First-principles data

According to r2SCAN meta-GGA, C_O-F complex near the a-Al2O3/a-InGaZnO4 interface (6.3 Å from interface 2 on the amorphous InGaZnO4 side) (remark: one site in one model; includes a wider rearrangement of the stack; a lower state of another sort isn't counted; an unsure charge correction; its depth differs with its charge; not checked against measurements) has an E_b (positive if bound) vs. interstitial F 6.3 Å into amorphous InGaZnO4, E_F at the valence band maximum of amorphous InGaZnO4 of 0.34 eV, a binding energy of F relative to interstitial F at 6.3 Å into the amorphous InGaZnO4, positive for bound, E_F at the a-InGaZnO4 midgap of 0.34 eV and a F binding energy relative to interstitial F 6.3 Å into a-InGaZnO4, positive if bound, E_F at the CBM of a-InGaZnO4 of 0.93 eV.